Computed values

We ran r2SCAN+rVV10 on the band of the antisymmetric C-H stretch of CH3 bonded to C (4 modes per cell) at the reacting site after the step O-H* + SiMe3(NEt2) → O-SiMe2(NEt2)* + CH4 on α-cristobalite SiO2(101) with 4.9 single silanols per nm² (1.6 nm² cell) (remark: the product may have lower forms) and found that its average bond length for the stretching mode is 1.093 angstrom and its Cartesian interatomic force constant along the bond is 29.9 eV/Å².